- orthorhombic Ca3Ga2Al9 in Immm, orthorhombic: r²SCAN R(450 nm) 69 %, R(550 nm) 66 %, R(633 nm) 63 %, R(650 nm) 63 %
- hexagonal IrZnIn2 in P63/mmc, hexagonal: r²SCAN R(450 nm) 47 %, R(550 nm) 49 %, R(633 nm) 44 %, R(650 nm) 43 %
- tetragonal Sr2Ir3PtSi4 in P-4m2, tetragonal: r²SCAN R(450 nm) 47 %, R(550 nm) 49 %, R(633 nm) 64 %, R(650 nm) 66 %
- orthorhombic Y2NiIn3 in Pmm2, orthorhombic: r²SCAN R(450 nm) 45 %, R(550 nm) 50 %, R(633 nm) 54 %, R(650 nm) 55 %
- orthorhombic Pd5Pt6In in Immm, orthorhombic: r²SCAN R(450 nm) 65 %, R(550 nm) 70 %, R(633 nm) 74 %, R(650 nm) 74 %
- Sn2BiAs in R-3m: r2SCAN+rVV10 R(450 nm) 85 %, R(550 nm) 86 %, R(633 nm) 85 %, R(650 nm) 85 %
- tetragonal Y2Ni3AuGe4 in P-4m2, tetragonal: r²SCAN R(450 nm) 45 %, R(550 nm) 44 %, R(633 nm) 50 %, R(650 nm) 52 %
- orthorhombic La2IrPtIn4 in Amm2, orthorhombic: r²SCAN R(450 nm) 51 %, R(550 nm) 52 %, R(633 nm) 55 %, R(650 nm) 55 %
- BaRuIrGe2 in I-4m2: r²SCAN R(450 nm) 39 %, R(550 nm) 42 %, R(633 nm) 41 %, R(650 nm) 41 %
- hexagonal LaCu2Zn3 in P6/mmm, hexagonal: r²SCAN R(450 nm) 57 %, R(550 nm) 52 %, R(633 nm) 61 %, R(650 nm) 64 %
- tetragonal SrRuPdSn2 in P4/nmm, tetragonal: r²SCAN R(450 nm) 45 %, R(550 nm) 55 %, R(633 nm) 60 %, R(650 nm) 60 %
- monoclinic CaNi2Sb2 in C2/m, monoclinic: r²SCAN R(450 nm) 34 %, R(550 nm) 42 %, R(633 nm) 52 %, R(650 nm) 53 %
- orthorhombic La3Pd3Al in Cmcm, orthorhombic: r²SCAN R(450 nm) 41 %, R(550 nm) 57 %, R(633 nm) 62 %, R(650 nm) 62 %
- tetragonal ScNiPt2 in I4/mmm, tetragonal: r²SCAN R(450 nm) 54 %, R(550 nm) 56 %, R(633 nm) 54 %, R(650 nm) 54 %
- orthorhombic Zr3Ti4As4 in Immm, orthorhombic: r²SCAN R(450 nm) 46 %, R(550 nm) 49 %, R(633 nm) 51 %, R(650 nm) 52 %
- monoclinic Ho2Mo2C3 in C2/m, monoclinic: r²SCAN R(450 nm) 37 %, R(550 nm) 45 %, R(633 nm) 50 %, R(650 nm) 50 %
- cubic Mg4Rh7As6 in Im-3m, cubic: r²SCAN R(450 nm) 52 %, R(550 nm) 48 %, R(633 nm) 59 %, R(650 nm) 59 %
- AgPdO3 in Cmmm: r²SCAN R(450 nm) 42 %, R(550 nm) 42 %, R(633 nm) 37 %, R(650 nm) 37 %
- tetragonal Nb2Pt9Ga in P4/mmm, tetragonal: r²SCAN R(450 nm) 62 %, R(550 nm) 58 %, R(633 nm) 57 %, R(650 nm) 57 %
- trigonal TiTaN in P3m1, trigonal: r²SCAN R(450 nm) 49 %, R(550 nm) 52 %, R(633 nm) 51 %, R(650 nm) 51 %
- tetragonal Ag4Al in I4/m, tetragonal: r²SCAN R(450 nm) 58 %, R(550 nm) 72 %, R(633 nm) 89 %, R(650 nm) 91 %
- L12 HfPt3 in Pm-3m: r²SCAN R(450 nm) 58 %, R(550 nm) 52 %, R(633 nm) 64 %, R(650 nm) 64 %
- CsTl5Bi2 in Immm: r2SCAN+rVV10 R(450 nm) 59 %, R(550 nm) 52 %, R(633 nm) 51 %, R(650 nm) 52 %
- tetragonal Pd4Pt4Ga in I4/mmm, tetragonal: r²SCAN R(450 nm) 65 %, R(550 nm) 69 %, R(633 nm) 72 %, R(650 nm) 73 %
- SrLa2MgRh in P4/mmm: r²SCAN R(450 nm) 46 %, R(550 nm) 57 %, R(633 nm) 55 %, R(650 nm) 56 %
- tetragonal ordered In0.4Ga0.4Al0.2 in P4/mbm, tetragonal: r²SCAN R(450 nm) 88 %, R(550 nm) 88 %, R(633 nm) 87 %, R(650 nm) 87 %
- YPt3Al9 in R32: r²SCAN R(450 nm) 49 %, R(550 nm) 46 %, R(633 nm) 49 %, R(650 nm) 49 %
- monoclinic La6As3PS2 in C2/m, monoclinic: r2SCAN+rVV10 R(450 nm) 29 %, R(550 nm) 29 %, R(633 nm) 27 %, R(650 nm) 26 %
- monoclinic MgPdSi in P21/c, monoclinic: r²SCAN R(450 nm) 51 %, R(550 nm) 50 %, R(633 nm) 53 %, R(650 nm) 53 %
- tetragonal Ta5Ir4Au in P4/mmm, tetragonal: r²SCAN R(450 nm) 54 %, R(550 nm) 50 %, R(633 nm) 42 %, R(650 nm) 41 %
- monoclinic NiV2Se6 in C2/m, monoclinic: r2SCAN+rVV10 R(450 nm) 42 %, R(550 nm) 40 %, R(633 nm) 43 %, R(650 nm) 44 %
- hexagonal BaPtP in P-6m2, hexagonal: r²SCAN R(450 nm) 35 %, R(550 nm) 58 %, R(633 nm) 57 %, R(650 nm) 57 %